First-principles data

The etch step *OH + *OH → *O + H2O(g) (H2O forming from OH and a neighbouring OH; once the site has reacted with 2 HCl) on (100) face of MgO with no preadsorbed species (1.41 nm² cell) was studied in HSE06-D3(BJ)//r²SCAN+rVV10 (remark: not checked against measurements; a higher saddle may lie on the way; the initial surface may have a lower form; the saddle covers only a later part of the step; the saddle covers only part of the step), where its reverse barrier from the adsorbed products equals 0.34 eV.
Within RPBE, an O vacancy near the interface of amorphous HfO2 on monolayer WSe2 (2.0 Å into the amorphous HfO2 from interface 1, total charge 0, reaction: the O vacancy + H2 → 2 H on its cations) (remark: one path at one site in one model; the H2 is bound to the site; a doubtful saddle; no saddle lies above both ends; not checked against measurements) is found to have an Ea,rev of 1.49 eV.
Within HSE06, V_O near the a-Al2O3/bixbyite-In2O3(001) interface (5.1 Å into the amorphous Al2O3 from interface 2, total charge +1, reaction: H in the O vacancy → the vacancy + H on a nearby anion) (remark: one path at one site in one model; the products have a lower arrangement; not checked against measurements) is found to have an Ea,rev of 0.04 eV and a ΔE = E_final − E_initial of 2.43 eV.
Within RPBE, near-interface Ge dangling bond (back bonds: 2 Ge, 1 O) in GeO2 on Ge(001) (0.9 Å into the Ge from interface 1, total charge 0, reaction: Ge-H + H′2 → Ge-H′ + HH′) (remark: one path at one site in one model; an end point may not be fully relaxed; more than one step, with one saddle converged; the path dips below its end; not checked against measurements) is found to have an Ea,rev of 2.54 eV.
V_O near the SiO2/Al0.25Ga0.75N interface on the polar faces of Al0.25Ga0.75N (1.0 Å into the amorphous SiO2 from interface 1, the metal face, (0001), of Al0.25Ga0.75N against SiO2, total charge 0, reaction: the O vacancy + H2 → 2 H on its cations) was studied in HSE06 (remark: one path at one site in one model; not checked against measurements), where its Ea,rev equals 1.37 eV.
near-interfacial V_O in an amorphous Al2O3/SiO2 bilayer, both layers amorphous (0.5 Å into the amorphous SiO2 from interface 1, total charge +1, reaction: H in the O vacancy → the vacancy + H on a nearby anion) was studied in r2SCAN (remark: one path at one site in one model; more than one step, with one saddle converged; the products have a lower arrangement; not checked against measurements), where its Ea,rev equals 0.44 eV.
DB_Si (Ge2O back-bond configuration) near the Si0.75Ge0.25(001)/SiO2/HfO2 interface (Si0.75Ge0.25 at the in-plane lattice constant of Si) (0.4 Å into the Si0.75Ge0.25 from interface 4, the lower (001) face of Si0.75Ge0.25 against SiO2, total charge 0, reaction: Si-H + HF → Si-F + H2) was studied in r²SCAN+rVV10 (remark: one path at one site in one model; the products have a lower arrangement; not checked against measurements), where its Ea,rev equals 2.46 eV and its ΔE = E_final − E_initial equals -0.51 eV.
The reaction HfCl3* → HfCl2* + Cl* (further dissociation; following HfCl4 → HfCl3* + Cl*; the grafted Hf is bonded to two Ge of the surface) on adsorbate-free Ge(100) reconstructed p(2×2) with buckled dimers (1.28 nm² cell) was studied in r²SCAN+rVV10 (remark: not checked against measurements; other bonds change too), where its Ea,rev equals 1.30 eV.
Within HISS, O vacancy near the amorphous SiO2/amorphous InGaZnO4 interface (model 2) (5.4 Å into the amorphous SiO2 from interface 1, total charge +1, reaction: Si-H-Si → Si-Si + H on a nearby anion) (remark: one path at one site in one model; the products have a lower arrangement; not checked against measurements) is found to have an Ea,rev of 1.88 eV and a ΔE = E_final − E_initial of 0.48 eV.
an N dangling bond (backed by two Si) near the interface of Si3N4 on Si(001) (0.1 Å into the Si from interface 2, total charge +1, reaction: N-H → bare N + H in a nearby bond) was studied in HSE06 (remark: one path at one site in one model; the products have a lower arrangement; not checked against measurements), where its Ea,rev equals 0.37 eV.
The reaction O-SiH(NMe2)2* → O-SiH(NMeCH2)* + HNMe2 (hydrogen transfer between ligands; following O-H* + SiH(NMe2)3 → O-SiH(NMe2)2* + HNMe2; the grafted Si is bonded to one O of the surface) on amorphous SiO2 with a surface OH concentration of 4.1 per nm² (1.45 nm² cell) was studied in rev-vdW-DF2//r²SCAN+rVV10 (remark: not checked against measurements; one patch of a glass that a learned potential made; other bonds change too), where its reverse barrier from the adsorbed products equals 1.03 eV and its overall activation energy, largest rise from any state to a later one, with desorption included equals 2.77 eV.
The etch step *AlBr + HBr(g) → *AlBr-Br + H (on 1 N) (HBr splitting its H-Br bond; once the site has reacted with 1 HBr) on bare AlN(10-10) (0.93 nm² cell) was studied in rev-vdW-DF2//r²SCAN+rVV10 (remark: not checked against measurements; a barrierless path may exist; the product isn't quite the equation's), where its reverse barrier from an intermediate equals 2.40 eV.